Computed values

According to HSE06 ΔSCF on r2SCAN+rVV10 geometries, a surface In atom (bonded to 3 O, and to C of the adsorbate; 0.5 Å below the adsorbate-free surface's top heavy atom) beside reacted MgCp2 (split into C5H5Mg (on O and Zn) and C5H5 (on In)) on bare a-InGaZnO4 (areal coverage of 0.86 per square nanometer) (remark: its lab check passed, but had no case like this; one small patch, and a learned potential made the glass; its calibration, in a metal, may not carry over; other products may be lower) has an In 3d5/2 BE (vs. E_vac of the adsorbate-free surface, one-point calibration to experiment) of 450.28 eV.